Computed values

* H_i in a-In-Ga-Zn-O (In:Ga:Zn = 2:2:1), number of atoms: 168, sample index: 3, Fermi level: CBM, reference: ½H$_2$: HISS (remark: a learned potential made the glass; not checked against measurements; includes a lasting rearrangement of the glass) formation energy at the most stable site (charge -1, as a hydroxyl beside two trapped electrons) -0.53 eV
* amorphous In-Ga-Zn-O (In:Ga:Zn = 5:1:6), O atom (bonded to 1 In and 2 Zn at 2.00 to 2.10 Å), defect-free quenched configuration #2: r²SCAN (remark: such values missed their lab check; a learned potential made the glass) quadrupole coupling C_Q of ¹⁷O 3.40 MHz, field-gradient asymmetry η 0.40
* regular Ga-O bond near the a-Al$_2$O$_3$/a-InGaZnO$_4$ interface, 2.3 Å into the amorphous InGaZnO4 from interface 1, total charge 0, reaction: among the atoms of Ga-O + HF, a step that breaks Ga-O and O-H and forms O-H: HSE06 + transition-state theory with a kT/h prefactor (remark: one path at one site in one model; a more direct path may be much lower; not checked against measurements) log10 of the zero-point-corrected forward rate per second (at 125 °C) 8.7, log10 of the zero-point-corrected forward rate per second (at 400 °C) 10.6, log10 of the zero-point-corrected reverse rate per second (at 125 °C) 5.6, log10 of the zero-point-corrected reverse rate per second (at 400 °C) 8.8
* near-interface C dangling bond (three C–Si back bonds) in polar-face 4H-SiC/SiO$_2$ after F addition, d = 1.0 Å into 4H-SiC, interface 2: SiO$_2$/C-face 4H-SiC(000$\bar{1}$): r²SCAN (remark: one site in one model; the site was built around H, so may be tight; a lower structure may be missing; not checked against measurements) passivation reaction energy (negative if exothermic) exchanging atoms with F2 molecules (Fermi level at mid-gap of 4H-SiC) -3.00 eV, passivation reaction energy (negative if exothermic) from HF, releasing 1/2 H2 (Fermi level at mid-gap of 4H-SiC) -0.18 eV
* ClF$_3$ on a Si(100)-(2×1) slab whose dimer atoms each carry one F, molecular adsorption, coverage 0.85 nm⁻²: HSE06-D3//r²SCAN+rVV10 (remark: not checked against measurements; at best metastable, as a reacted form is lower in r2SCAN+rVV10) adsorption energy (negative if bound) -0.42 eV
* neutral Ne atom interacting with a neutral La atom in vacuum, lowest-energy electronic solution found, vs. two non-interacting atoms: scalar-relativistic CCSD(T) (remark: not checked against measurements) interaction energy (0.2 Å apart) 9911.9 eV, interaction energy (0.25 Å apart) 6098.6 eV, interaction energy (0.3 Å apart) 4045.3 eV, interaction energy (0.35 Å apart) 2805.4 eV, interaction energy (0.4 Å apart) 1980.8 eV, interaction energy (0.45 Å apart) 1428.3 eV
* single Pb adatom on a free-standing pristine 1T-HfS$_2$ monolayer: r²SCAN+rVV10 (remark: not checked against measurements; may not be converged; assumes that the spin changes freely) barrier to pass through the sheet from where it lands 5.01 eV
* wurtzite cadmium sulfide, Ge$_{\mathrm{S}}$: DD-RSH-CAM distance from the Ge atom to its nearest neighbour, Cd (charge 0) 2.61 Å, displacement of the Ge atom from the lattice site (charge 0) 0.06 Å, distance from the Ge atom to its nearest neighbour, Cd (charge -1) 2.55 Å, displacement of the Ge atom from the lattice site (charge -1) 0.10 Å, distance from the Ge atom to its nearest neighbour, Cd (charge -2) 2.51 Å, displacement of the Ge atom from the lattice site (charge -2) 0.03 Å
* a-SiO$_2$ (1 OH per 6 Si, Si$_{36}$O$_{75}$H$_6$ supercell), reaction Si-OH + HCl → Si-Cl + H2O of one molecule with one Si-OH bond, bond with the minimum transition-state energy among those sampled: r²SCAN on r²SCAN+rVV10 geometries (remark: barely checked against measurements; the glass is a bond-switching model; probably about 0.2 eV too low, to judge by coupled cluster on molecules) activation barrier (from the molecule's lowest state beside the bond) 0.92 eV
* gas-phase ion-pair formation e⁻ + Ir(cod) → Ir⁻ + cod⁺ + e⁻, cod: 1,5-cyclooctadiene: B2GP-PLYP-D3(BJ)//ωB97X-D3(BJ) (remark: not checked against measurements) thermochemical threshold energy at 0 K 10.54 eV
* bare Mo(110), reaction Ru(tmm)(CO)3 → C7H5O3Ru* + H* (by C-H scission; Ru(tmm)(CO)3 = tricarbonyl(trimethylenemethane)ruthenium) at a full inhibitor layer of ethanol (bound by EtOH → C2H5O* + ½ H2; 5.9 per nm²), 1.54 nm² cell: r²SCAN+rVV10 (remark: an unconfirmed saddle; the inhibitors move aside, over an unknown barrier) reacting C-H distance at the transition state 1.58 Å, reacting H-Mo distance at the transition state 1.78 Å, reacting C-Mo distance at the transition state 2.31 Å
* hydroxylated low-cristobalite SiO$_2$(101) with 4.9 non-geminal silanols per nm², after 1.2 HCl per nm² have adsorbed, 1.63 nm² slab cell: HSE06//r²SCAN+rVV10 shift of the vacuum level from the unmodified surface (against the potential deep in the slab) 0.28 eV
* ZrO$_2$ (polar orthorhombic Pca2₁) doped with Sc on 12.5% of the cation sublattice and charge-balanced by vacancies on 3.12% of O sites, zero external stress, single Zr$_{28}$Sc$_4$O$_{62}$ SQS cell, concerted ferroelectric switching by O migration across the cation layers via Pbcm: r²SCAN+rVV10 (remark: the polar phase is strongly distorted) mean travel of the anions relative to the cations 0.818 Å, effective charge of an anion over its travel -2.00 e
* initially bare Ru(0001), after adsorbing 11.9 F per nm², 0.76 nm² cell: rev-vdW-DF2//r²SCAN+rVV10 (remark: r2SCAN+rVV10 missed its lab check on level shifts) work function 7.36 eV, change in work function from the unmodified surface 2.13 eV
* the product complex of the gas-phase protolysis IrF6 + HCOOH → Ir(HCOO)F5 + HF, quartet: PBE0-D3(BJ)//ωB97X-D3(BJ) (remark: not checked against measurements; strong spin-orbit coupling is left out) enthalpy at 298 K relative to the separated reactants 24.3 kJ/mol
* gas-phase dissociative ionization e⁻ + W(tBu)Cl5 → WCl5⁺ + tBu + 2 e⁻: PBE0-D3(BJ)//ωB97X-D3(BJ) (remark: not checked against measurements) thermochemical threshold energy at 0 K 9.05 eV
* the reaction CH3CH2C* → CH3CHC* + H* on N/Ti-terminated TiN(100): r²SCAN+rVV10//rev-vdW-DF2 (remark: the same calculation in rev-vdW-DF2 missed its lab check) activation barrier from the adsorbed reactant 0.98 eV
* ruthenium monosilicide (RuSi) in Pm$\bar{3}$m, #221, 0.2 atomic percent excess silicon: RPBE + transition-state theory with r²SCAN vibrations (remark: the same calculation in r2SCAN missed its lab check on diffusion in compounds; a lower path may exist) Arrhenius activation energy at 300 °C of the net-transport (not tracer) diffusivity of Ru 3.70 eV, log10 of the net-transport (not tracer) diffusivity of Ru in cm²/s at 100 °C -49.0, log10 of the net-transport (not tracer) diffusivity of Ru in cm²/s at 300 °C -31.6, log10 of the net-transport (not tracer) diffusivity of Ru in cm²/s at 400 °C -26.7
* dissociation of adsorbed CHCCH into adsorbed CHC and CH on the Si-terminated TaSi$_2$(10$\bar{1}$2) surface: r²SCAN+rVV10//rev-vdW-DF2 (remark: the same calculation in rev-vdW-DF2 missed its lab check; the surface itself rearranges) activation barrier from the adsorbed reactant 1.20 eV
* pristine RuAl(110), O atom (bonded to C and Ti) of intact adsorbed Ti(OMe)4, θ = 1.00 nm⁻²: r²SCAN ΔSCF on r²SCAN+rVV10 geometries (remark: its lab check passed, but had no case like this) core-level O 1s binding energy (from the Fermi level, calibrated to one measured line) 530.94 eV
* nitrogen substituting for oxygen in amorphous indium gallium zinc oxide (In:Ga:Zn = 4:2:3), at the oxygen site whose three bonds to indium measured 2.05, 2.10 and 2.11 Å before defect formation: HISS (remark: a learned potential made the glass; not checked against measurements, and a related check on crystals missed; one site in one model) reaction energy of filling the O vacancy (negative if favourable) (from ½N2, charge 0 when empty and -1 when filled, Fermi level at the conduction band minimum) 0.81 eV, reaction energy of filling the O vacancy (negative if favourable) (from ½N2, charge +2 when empty and -1 when filled, Fermi level at the conduction band minimum) -0.51 eV
* hafnium oxide (HfO$_2$) in Pca2$_1$, #29, Pd$_{\mathrm{Hf}}$: r²SCAN with HSE06 band edges lowest stable charge -4 e
* (111)-stacked superlattice of perovskite-structured SrTiO$_3$ and CaZrO$_3$, 1 and 1 cation planes in turn, stress-free, space group Pc, pseudocubic axes a ≤ b ≤ c: r²SCAN+rVV10 (remark: not checked against measurements) lattice constant a 3.947 Å, lattice constant b 3.960 Å, lattice constant c 3.960 Å, volume per formula unit 61.90 Å³, mean bond angle at the anions that join octahedra 155.2 degrees, largest deviation of a cell angle from 90° 0.7 degrees
* outward hopping of atomic N at the Rh(100) facet, areal density 1.7 N atoms/nm², from the strongest binding site no more than 2.15 Å below the surface to the strongest one on it: rev-vdW-DF2 overall barrier (without zero-point energy) 0.10 eV, zero-point correction to the barrier -0.02 eV, rate prefactor (300 °C) 7.7e+12 s⁻¹
* MoF$_6$(a) + H(a) → MoF$_5$(a) + HF(a) reaction on the Si-terminated (10$\bar{1}$1) slab of hexagonal MoSi$_2$: RPBE//rev-vdW-DF2 (remark: this method puts whole depositions too far uphill; the surface itself rearranges) reaction energy (each species adsorbed separately) 0.72 eV
* sinoite (disilicon dinitride oxide), V$_{\mathrm{Si}}$, charge -3, spin 1/2, about C1 symmetry, nucleus: Si with 1 O at 1.63 Å and 3 N at 1.65 to 1.74 Å, 1.65 Å from the atom with the most spin: PBEsol on HSE06 geometries net spin on the atom (in its Voronoi cell) 0.008 electrons
* amorphous-phase HfSiO$_4$, reaction Hf-O + H2 → Hf-H + H-O of one molecule with one Hf-O bond, at one 1.94 Å bond picked for a low transition state and for a low product, with the attacked Hf bonded to 7 O, and the leaving O to 2 Hf at an angle of 122° to the bond, in the product: r²SCAN+rVV10 (remark: a learned potential made the glass; other bonds change too; the attacked bond doesn't fully break) Bader charge of the attacked Hf 2.60 e, Bader charge of the leaving O -1.30 e, Bader charge of the molecule's attacking H -0.52 e, Bader charge of the transferred H 0.66 e
* nickel monosilicide (NiSi) in Pnma, #62, F$_{\mathrm{i}}$, energetically most favorable site, F supplied by HF precursor, H$_2$ given off: r²SCAN+rVV10 on rescaled r²SCAN geometries (remark: not checked against measurements) solution energy (without zero-point energy) 3.35 eV, solution energy (with zero-point energy from r2SCAN) 3.30 eV
* 12.5% Ce-substituted polar orthorhombic ZrO$_2$ (Pca21) with layer-by-layer dopant filling of adjacent cation planes normal to a, Zr$_{28}$Ce$_4$O$_{64}$ cell at zero stress, most favorable ferroelectric switching path found without constraints in 32 formula units: PBEsol (remark: not checked against measurements) switching barrier 19.1 meV per formula unit
* interstitial C at the Si-terminated NiSi$_2$(111)/Ta-terminated WC-type TaN(0001) coincidence interface, solute coverage 1 atom per 0.88 nm², 7:12 coincidence cell, 10.9° rotation, TaN strained -1% and -1%: r²SCAN (remark: this method missed its lab check; an idealized interface, with no sites tried inside the TaN; the host has moments that may be an artifact; the conductor would break within itself first) Rice-Wang change in the work of separation per solute atom (negative if embrittling) (solute on the NiSi2 fracture surface) 1.41 eV, change in the work of separation per area (solute on the NiSi2 fracture surface) 0.26 J/m²
* gaseous TaO, name: tantalum monoxide: binary-encounter-Bethe (BEB) theory on Hartree-Fock orbitals with an ωB97M-V threshold (remark: not checked against measurements; Hartree-Fock's electronic state may differ from DFT's) total electron-impact ionization cross section at 70 eV 6.59 Å², total electron-impact ionization cross section at 100 eV 6.29 Å², total electron-impact ionization cross section at 200 eV 4.96 Å², total electron-impact ionization cross section at 500 eV 2.94 Å², total electron-impact ionization cross section at 1000 eV 1.79 Å²
* iridium (Ir) in Fm$\bar{3}$m, #225, unsupported (111) film with a thickness of 0.89 nm, made, 4-atomic-layer film with current flowing along [1$\bar{2}$1] at 300 K: RPBE on rescaled r²SCAN geometries (remark: not checked against measurements) ballistic conductance per width (Fermi level shifted by -0.2 eV) 20.0 G₀/nm, ballistic conductance per width (Fermi level shifted by -0.1 eV) 19.3 G₀/nm, ballistic conductance per width (Fermi level shifted by +0.1 eV) 18.1 G₀/nm, ballistic conductance per width (Fermi level shifted by +0.2 eV) 18.5 G₀/nm